| formula | space group | case | method | remark | substitution energy E_sub [eV] |
|---|---|---|---|---|---|
| SrLaGa2 | P-1 | Cd substituting for Ga (8-fold site), 1 in 16 | DFT (r2SCAN) | - | 0.8 |
| orthorhombic VW3N4 | Pmm2 | W-site Bi (site 1 of 3), 1/12 substitution | DFT (r2SCAN) | - | 5.1 |
| W3GeSi5 | Fmm2 | In substituting for Si (next to 1 Ge, 4 Si and 5 W), 1 in 15 | hybrid DFT (HSE06) | doubtful: it includes the strain energy of another functional's geometry | 2.4 |
| NbS | P3m1 | Na substituting for Nb, 1 in 18 | SCAN+rVV10 | doubtful: it includes the strain energy of another functional's geometry | -0.4 |
| hexagonal YInO3 | P63cm | In-site W, 1/6 substitution | hybrid DFT (HSE06) | - | 1.0 |
| CaNi3Si2 | P6/mmm | Zn substituting for Si, 1 in 12 | r2SCAN+rVV10 | doubtful: it includes the strain energy of another functional's geometry | 0.9 |
| orthorhombic FeAl6 | Cmcm | Al-site Ta (site 2 of 3), 1/24 substitution | AM05 | doubtful: it includes the strain energy of another functional's geometry | 0.0 |
| hexagonal Ta4SnC2As | P-6m2 | Ta-site Hf (site 1 of 2), 1/16 substitution | PET-OMat-S (machine-learned potential) | - | -0.9 |
| rhombohedral Mg4AuSn | R-3m | Mg-site Ga (10-fold site), 1/16 substitution | MACE-MPA-0 (machine-learned potential) | - | 0.2 |
| orthorhombic V2MoB4 | Immm | B-site Ga (9-fold site), 1/20 substitution | PET-MAD-S 1.6 (machine-learned potential) | - | 3.1 |
| hexagonal WC | P-6m2 | W-site Mn, 1/18 substitution | optPBE-vdW | doubtful: it includes the strain energy of another functional's geometry | 1.1 |
| CuAu-ordered CuInS2 | P-4m2 | In-site Ru, 1/8 substitution | DFT (r2SCAN) | - | 2.3 |
| tetragonal SrNbNO2 | P4mm | N-site C, 1/8 substitution | MACE-MPA-0 (machine-learned potential) | - | 3.1 |
| BaPtBi3 | P1 | La substituting for Ba, 1 in 6 | r2SCAN+SOC | doubtful: it includes the strain energy of another functional's geometry | 0.2 |
| thortveitite-type Sc2Si2O7 | - | Si-site Ir, 1/8 substitution | optB86b-vdW | doubtful: it includes the strain energy of another functional's geometry | 8.8 |
| orthorhombic La2AlSi | Pmc21 | Si-site Pb, 1/8 substitution | DFT (LDA) | doubtful: it includes the strain energy of another functional's geometry | 0.3 |
| tetragonal Co2ZrSi2 | I4/mmm | Co-site Mg, 1/10 substitution | DFT (r2SCAN) | - | 2.2 |
| monoclinic YSc6InN8 | C2/m | N-site Si (next to 4 Sc and 2 Y), 1/16 substitution | r2SCAN+rVV10 | - | 7.7 |
| hexagonal CaYPd4Al2 | P-6m2 | Y-site La, 1/4 substitution | DFT (r2SCAN) | - | 0.4 |
| Mg2TiIr5B2 | P4/mbm | Ta substituting for Ti, 1 in 4 | DFT (PBEsol) | doubtful | 0.7 |
| monoclinic In5P3S3 | Pm | In-site Tl (next to 1 P and 3 S), 1/15 substitution | PET-OMat-S (machine-learned potential) | - | 1.1 |
| tetragonal HfTi2N3 | P4/nmm | N-site S (next to 6 Ti), 1/24 substitution | hybrid DFT (HSE06) | doubtful: it includes the strain energy of another functional's geometry | 2.1 |
| hexagonal Mg3Pd2Ag3 | P-62m | Mg-site Al, 1/9 substitution | DFT (r2SCAN) | - | -0.3 |
| Zr2PdAl3 | P63/mmc | Au substituting for Pd, 1 in 6 | PET-OMAD-S (machine-learned potential) | - | 0.4 |
| cubic Zr6PdIn | Pm-3 | In-site Cd, 1/4 substitution | PET-MAD-S 1.6 (machine-learned potential) | - | 0.7 |
| monoclinic LaZrTaN3 | P21/m | N-site C (4-fold site), 1/12 substitution | SevenNet-l3i5 (machine-learned potential) | - | 1.8 |
| tetragonal LaAuBi2 | P4/nmm | Au-site Ag, 1/8 substitution | DFT (PBEsol) | - | 0.2 |
| chalcopyrite AgInSe2 | - | Ag-site Sc, 1/10 substitution | DFT (PBEsol) | doubtful | -1.3 |
| hexagonal Nb5Si4 | P63/mcm | Si-site Pb (8-fold site), 1/16 substitution | DFT (PBEsol) | - | 4.2 |
| orthorhombic Sr2Au4AgZn3 | C222 | Zn-site Ni (5-fold site), 1/9 substitution | hybrid DFT (HSE06) | - | 0.9 |
| trigonal Co2AlSi2 | P-3m1 | Al-site Cd, 1/9 substitution | hybrid DFT (HSE06) | - | 2.9 |
| trigonal ZrSn2S2Se4 | P3m1 | Sn-site Pb (next to 3 S and 3 Se), 1/8 substitution | DFT (LDA) | doubtful: it includes the strain energy of another functional's geometry | 1.1 |